DFT results

We ran r2SCAN on Ir substituting for Rh in Sc4Rh2CoZn in R-3m (1 in 8) and found that its DOS near E$_F$ (about ±0.4 eV) is 0.499 states/eV per atom.

We ran r2SCAN on Pd at the Co position (Pd$_\text{Co}$) (next to 9 Co and 3 Ni) in Co$_3$Ni$_3$Cu in R3m, No. 160 (Pd doping level: 8.33%) and found that its DOS near E$_F$ (about ±0.4 eV) is 0.922 states/eV per atom, its spin polarization near E$_F$ is -68.72 %, its total spin magnetic moment of the cell is 28.88 μB and its maximum spin magnetic moment on a single atom is 1.975 μB.

When SrPtCuZn in R3m is calculated with PBEsol (remark: doubtful), the DOS near E$_F$ (about ±0.4 eV) is 0.370 states/eV per atom.

We ran r²SCAN-L on SrHfPd$_2$ in P4/mmm, No. 123 and found that its DOS near E$_F$ (about ±0.4 eV) is 0.593 states/eV per atom.